h-BN (P6$_3$/mmc), Si$_\text{B}$-C$_\text{N}$, at the measured lattice, charge 0, atom: Si with 1 C at 1.64 Å and 2 N at 1.64 Å, part of the defect; HSE06 ΔSCF on r2SCAN geometries (remark: such values missed their lab check; the frozen core may make Si's shifts 10 to 20% too large); Si 2p core-level shift with respect to Si_B in the +1 charge state -2.32 eV
isolated Co_ad on Ru(0001) with a 1/4 ML N adlayer; PBEsol (remark: not checked against measurements; a lower route may have been missed; the added element's arrangement is assumed); E$_d$ (hopping, easiest direction) 0.514 eV
4-atom Pd cluster on the Ag(111) surface, no chemical reaction with the support; r2SCAN+rVV10 (remark: this method missed its lab check; rests on an intact structure that is metastable against reacting with the surface); total energy difference, heaped or upright configuration minus flat-lying configuration 1.14 eV
SiH$_2$I$_2$* → SiHI$_2$* + H* on the Ni-terminated (100) surface of δ-Ni$_2$Si (b < a < c setting) with 2.9 PF$_3$/nm² preadsorbed, surface cell area 1.05 nm²; harmonic transition-state theory on rev-vdW-DF2 (remark: this method missed its lab check on clean surfaces' barriers; the layer rearranges into a higher form than its reference, and a lower one may exist; a pose with a barely broken bond is lower; an adsorbate has partly split; an adsorbed state may be short-lived; it may split as it lands); log10(k$_f$/s⁻¹) at 200 °C 13.0; log10(k$_f$/s⁻¹) at 300 °C 13.1; log10(k$_f$/s⁻¹) at 400 °C 13.1
amorphous indium gallium oxide with an atomic In:Ga ratio of 1:1, O atom (bonded to 1 In and 2 Ga; 2.98 Å from the defect) at an O vacancy (charge 0; the missing O was bonded to 2 In and 1 Ga; nearest metals Ga at 1.6 Å, In at 2.0 Å, In at 2.3 Å, In at 3.6 Å and In at 3.7 Å); r2SCAN (remark: not checked against measurements; a learned potential made the glass; with the core hole its sign may differ); initial-state O 1s core-level shift (CLS) from the mean O binding energy in the defect-free film -0.03 eV; initial-state O 1s core-level binding energy shift relative to the same atom in the defect-free structure -0.05 eV
β-Si$_3$N$_4$(0001) with 6.0 NH$_2$/nm² and 6.0 NH/nm², band of the wag of NH2 bonded to Hf and Si (mixed with the twist of NH2 bonded to Hf and Si; the highest in wavenumber of 3 such; one mode per cell) at the reacting site before the step N-H* + N-HfCl3* → (N)2HfCl2* + HCl (earlier: HfCl4 binds at N-H and loses Cl as HCl), cell area 1.5 nm²; r2SCAN+rVV10 (remark: such values missed their lab check in r2SCAN+rVV10); harmonic vibrational frequency 949 1/cm
monoclinic HfO2 (P21/c), Ca on Hf's site next to interstitial Cu, charge -3, atom: Cu with 4 O at 1.97 to 2.42 Å, 4 Hf at 2.56 to 2.81 Å and 1 Ca at 2.58 Å, part of the defect; PBEsol ΔSCF on r2SCAN geometries (remark: such values missed their lab check, which had only other elements); Cu 2p core-level shift with respect to Cu_Hf in the -3 charge state 1.70 eV
C-type Y$_2$O$_3$, N$_\text{O}$-Ca$_\text{Y}$, charge -1, spin 1/2, on the Y site with 6 O at a mean 2.28 Å, about C1 symmetry, nucleus: O with 3 Y at 2.21 to 2.27 Å and 1 Ca at 2.38 Å, 3.05 Å from the atom with the most spin; r2SCAN on HSE06 geometries (remark: in a test radical the isotropic part was over 25% off the all-electron value); a$_{iso}$(¹⁷O) -4.89 MHz; ¹⁷O dipolar hyperfine coupling T (A∥ = a$_{iso}$ + 2T) -3.23 MHz